cubic Cs4SnS4 (P-43m, #215) by DFT (PBE) => mean atomic volume 40.1 Å3/atom
ZrNBr, isolated sheet by MS2 => electron affinity (EA) 4.53 eV
rhombohedral Ti3VO6 (R3, #146) by DFT (PBEsol) (remark: doubtful: the average over energy may be far from the value at the Fermi level itself, and can even change the other way) => degree of spin polarisation around EF -42.86 %
hexagonal WSe3 (P6/mmm, #191) by r2SCAN meta-GGA => DOS near EF (about ±0.4 eV) 0.679 states/eV per atom
monoclinic MoReSe4 (Cm, #8), uniaxial [100] strain of -1.2% by rev-vdW-DF2 => mean atomic volume 20.2 Å3/atom
tetragonal HfWO5 (I4mm, #107) by PET-OMAD-S (machine-learned potential) => mean atomic volume 19.2 Å3/atom
monoclinic Ga2Al2NSb3 (Pm, #6) by DFT (PBE) => mean atomic volume 25.0 Å3/atom
Ga2AlN3 (P63mc) by PET-MAD-S 1.6 (machine-learned potential) => enthalpy of formation -1.00 eV per atom
orthorhombic MnZnTiO4 (Imma, #74), uniaxial [001] strain of +1.5% by PW91 => net spin moment 0.70 μB per atom
RbMg4ScAs4 (P2/m), +3% biaxial strain in the (001) plane by r2SCAN+rVV10 => me* 0.51 m_e
fcc Ni by r2SCAN meta-GGA => DOS near EF (about ±0.2 eV) 1.291 states/eV per atom, Fermi-surface average of vF 3.420 10⁵ m/s, degree of spin polarisation around EF -77.49 %, isotropic shear modulus μ (Hill approximation) 106.5 GPa, Hill-averaged Young's modulus 274.5 GPa, c11 307.7 GPa; vs experiment: shear modulus = 78 GPa (fcc), Young's modulus = 210 GPa (fcc), C11 = 246.5 GPa (fcc)
monoclinic PdRu3Ge4 (Pm, #6) by PET-OMat-S (machine-learned potential) => lowest q = 0 optical phonon frequency ν_opt (minus sign if imaginary) 87.14 1/cm
orthorhombic AuScSn2O6 (Pmm2, #25), at p = 7.5 GPa by DFT (PBEsol) (remark: doubtful: the gap is so narrow that the bands may be crossed or inverted) => computed minimum direct band gap 0.639 eV
hexagonal BaSb2 (P6/mmm, #191) by TPSS => DOS near EF (about ±0.2 eV) 0.564 states/eV per atom, Fermi-surface average of vF 4.871 10⁵ m/s
monoclinic LaLuTaNbO8 (P2, #3) by LAK => computed minimum direct band gap 4.301 eV
Li6SbAsO8 (P2) by DFT (PBEsol) => me* 0.60 m_e
orthorhombic Zr3GeO8 (Immm, #71) by DFT (PBE) => computed minimum direct band gap 2.079 eV
GaB5N4As2 (P3m1), at 8 GPa by DFT-LDA (remark: doubtful) => DOS near EF (about ±0.4 eV) 0.111 states/eV per atom
monoclinic PtPdMn2 (C2/m, #12) by DFT (PBEsol) (remark: not the ground state) => mean atomic volume 14.4 Å3/atom
SnSiGe2 (Pm), -1.5% biaxial strain in the (100) plane by SevenNet-0 (machine-learned potential) => mean atomic volume 25.2 Å3/atom
orthorhombic ZrGeO4 (Cmmm, #65) by AM05 => lowest q = 0 optical phonon frequency ν_opt (minus sign if imaginary) 110.7 1/cm
CaF2-type PtAl2 by DFT (PBEsol) => lowest q = 0 optical phonon frequency ν_opt (minus sign if imaginary) 239.0 1/cm
MoS2, isolated sheet by HSE06@PBE => VBM depth below vacuum 6.04 eV
hexagonal GeTe (P63mc, #186) by DFT (PBE) (remark: doubtful: it includes the strain energy of another functional's geometry) => total energy with respect to the NaCl-type structure 99.60 meV per atom